DFT results

## amorphous-phase InGaZnO<sub>4</sub>, O atom (bonded to 2 In and 1 Ga; 3.63 Å from the defect) at an O vacancy (charge +2; the missing O was bonded to 1 Ga and 2 Zn; nearest metals Zn at 2.6 Å, Zn at 2.8 Å, Zn at 2.9 Å, Ga at 2.9 Å and Ga at 3.5 Å)
HSE06 on r2SCAN geometries results
remark: such values missed their lab check; a learned potential made the glass
NQCC C_Q for ¹⁷O: 5.77 MHz